First-principles data

At the GGA-PBEsol level, the band of the symmetric Si-C stretch of CH3 bonded to Si (mixed with the symmetric Si-O stretch of O bonded to two Si; one mode per cell) at the reacting site before the step O-SiMe3* + HfCl4 → O-HfCl3* + SiMe3Cl (earlier: SiMe3(NMe2) binds at O-H and loses NMe2 as HNMe2) on Q³ α-cristobalite SiO₂(101) surface (4.9 SiOH nm⁻²) (1.6 nm² surface cell) (remark: not checked against measurements; less sure, as it couples to atoms that were held; rough, from few k-points) shows a sum of the two in-plane components of the infrared intensity per cell of 1.7 km/mol.